Calculated properties

(100)-oriented AlIn$_4$PSb$_4$ surface (Imm2, No. 44), 6.7 Å film by HSE06 hybrid DFT → surface energy σ 0.47 J m-2
yttrium boride YB (Cmcm, No. 63), (100) facet, 3.5 Å film by HISS (remark: doubtful: it includes the strain energy of another functional's geometry) → surface energy σ 1.64 J m-2
BaCaZnIn intermetallic (F$\bar{4}$3m, No. 216), (110) facet, 8.3 Å film by PET-OMat-S (machine-learned potential) → surface energy σ 0.40 J m-2
Y3Si (Pnma), (010) surface, 13.6 Å film by r2SCAN meta-GGA → surface energy σ 1.16 J m-2
Hf$_2$Ni$_4$ZnGa intermetallic (P$\bar{3}$m1, No. 164), (10$\bar{1}$0) facet, 10.5 Å film by vdW-DF3-opt2 (remark: doubtful: it includes the strain energy of another functional's geometry) → surface energy σ 2.58 J m-2
tetragonal RbK2PtO4(100) (I-4m2), 9.5 Å film by DFT (PBEsol) → surface energy σ 0.54 J m-2
MgSnN2 (I-42d), (110) surface, 6.8 Å film by HSE06 hybrid DFT → surface energy σ 1.76 J m-2
Sr$_2$InSn intermetallic (P2$_1$/m, No. 11), (100) facet, 12.5 Å film by HSE06 hybrid DFT (remark: doubtful: it includes the strain energy of another functional's geometry) → surface energy σ 0.68 J m-2
Cu3Ge (Pm-3m), (311) surface, 6.6 Å film by r2SCAN meta-GGA → surface energy σ 1.29 J m-2
LaTi$_2$Ga$_4$ intermetallic (I4/mmm, No. 139), (100) facet, 6.8 Å film by PET-MAD-S 1.6 (machine-learned potential) → surface energy σ 1.37 J m-2
Mg$_2$AuAg intermetallic (Fm$\bar{3}$m, No. 225), (110) facet, 18.5 Å film by SevenNet-l3i5 (machine-learned potential) → surface energy σ 0.66 J m-2
(10$\bar{1}$1)-oriented calcium nitride surface (P$\bar{3}$m1, No. 164), 8.9 Å film by WC (remark: doubtful: it includes the strain energy of another functional's geometry) → surface energy σ 0.87 J m-2